Fe$_3$Pt$_3$Ti$_2$ (Pmmm)
functional: MACE-MPA-0 (machine-learned potential)
average volume per atom: 14.0 A^3/atom

CsRbZn2SbP (P3m1), 1 + 1 superlattice
functional: PET-OMat-S (machine-learned potential)
Hill shear modulus: 18.61 GPa
Hill Young's modulus E$_H$: 45.37 GPa
ω$_{max}$(Γ) of the simulation cell: 233.9 1/cm
Poisson's ratio from the Hill-averaged bulk and shear moduli: 0.219
polycrystalline longitudinal elastic wave velocity v$_l$: 3.472 km/s
polycrystalline transverse sound velocity: 2.082 km/s

AlCo$_2$FeGaHfIr$_2$ (P$\bar{4}$m2), superlattice with a 1 + 1 repeat
functional: MACE-MPA-0 (machine-learned potential)
ΔH$_f$: -0.51 eV/atom

SrY2Se2S2 (P2/m), 3 + 3 superlattice
functional: MS2
CBM effective mass: 0.46 m0

Au$_2$MnRhS$_4$ (P2), superlattice with a 1 + 1 repeat
functional: HSE
remark: doubtful: the cell isn't fully relaxed
ΔH$_f$: -0.46 eV/atom

YZrCo2Al (Imm2)
functional: GGA-PBEsol
ΔH$_f$: -0.38 eV/atom

N$_2$TiV (R$\bar{3}$m), superlattice with a 1 + 1 repeat
functional: r²SCAN
average volume per atom: 9.1 A^3/atom

Al$_3$Pt$_3$Ti$_2$ (R$\bar{3}$m), superlattice with a 1 + 1 repeat
functional: r²SCAN+SOC
ΔH$_f$: -0.80 eV/atom

CrFeIr$_2$ (Pmm2), superlattice with a 1 + 1 repeat
functional: SevenNet-0 (machine-learned potential)
average volume per atom: 13.0 A^3/atom

MgAs2 (I4122)
functional: HSEsol
computed energy band gap: 1.44 eV

GaNbO4 (P2/c)
functional: GGA-PBEsol
CBM effective mass: 1.05 m0

CuLiO$_2$Sr (P$\bar{4}$m2), superlattice with a 2 + 2 repeat
functional: rigid-ion Morse (force field)
remark: doubtful: it relaxed to a cell whose proportions differ from the given one's by over 8%
average volume per atom: 13.8 A^3/atom

Sc2AlGaN4 (Pm), 2 + 2 superlattice
functional: HSE
remark: doubtful: it includes the strain energy of another functional's geometry
ΔH$_f$: -1.40 eV/atom

PbAt2, sheet, two layers, turned 180°, At over At
functional: DFT-LDA
valence band maximum below the vacuum level: 5.96 eV

Rb2MnBr4 (I4/mmm)
functional: r²SCAN
remark: not the ground state
average volume per atom: 34.7 A^3/atom

Co$_8$Cu$_2$TaW (P$\bar{4}$m2), superlattice with a 1 + 1 repeat
functional: GGA-PBEsol
computed energy band gap: 0.00 eV

As$_4$BaIn$_4$Sr$_3$ (I4mm)
functional: HSE
ΔH$_f$: -0.80 eV/atom

Br$_2$HLu (P6$_3$/mmc)
functional: rev-vdW-DF2
CBM effective mass: 0.75 m0

AlLaSe$_2$ (Pm)
functional: PET-OMAD-S (machine-learned potential)
Θ$_D$ (elastic): 265.0 K

IrNbNi$_4$ (F$\bar{4}$3m)
functional: GGA-PBEsol
ΔH$_f$: -0.30 eV/atom

GeNi$_3$Te$_2$, atomically thin sheet, two monolayers in the same orientation, tellurium above tellurium
functional: MS-B86bl
near-Fermi-level density of states (DOS, window half-width ≈ 0.2 eV): 0.514 states/eV per atom

NbPd2 (Immm)
functional: GGA-PBEsol
average volume per atom: 15.2 A^3/atom

FeMn$_3$Nb$_4$ (Pmmm)
functional: GGA-PBEsol
ΔH$_f$: -0.13 eV/atom

IrMoPt$_5$W (Amm2), superlattice with a 1 + 1 repeat
functional: PET-OMat-S (machine-learned potential)
average volume per atom: 15.4 A^3/atom

F$_2$La$_2$SSe (P4mm), superlattice with a 1 + 1 repeat
functional: GGA-PBEsol
computed energy band gap: 1.17 eV

tin antimonide (SnSb) (Pmna), superlattice with a 4 + 4 repeat
functional: r²SCAN
near-Fermi-level density of states (DOS, window half-width ≈ 0.4 eV): 0.462 states/eV per atom

CaSSeY (P4/mmm), superlattice with a 3 + 3 repeat
functional: rMS-RPBEl
near-Fermi-level density of states (DOS, window half-width ≈ 0.4 eV): 0.302 states/eV per atom

Al$_4$LaSc (Pmma), superlattice with a 2 + 2 repeat
functional: GGA-PBEsol
bulk modulus: 79 GPa

cobalt monoselenide (CoSe), atomically thin sheet, 2L, θ = 0°, Se-over-hollow registry
functional: r²SCAN+rVV10
computed energy band gap: 0.00 eV

Eu$_2$Ir$_3$Pt (R$\bar{3}$m)
functional: SOGGA
magnetization M: 2.15 μB/atom

CsS$_2$Sb (R3m)
functional: r²SCAN
harmonic mean of the directional hole effective masses: 1.554 m0

SrLaCuSTe2 (Cmcm)
functional: PET-OMat-S (machine-learned potential)
ΔH$_f$: -1.39 eV/atom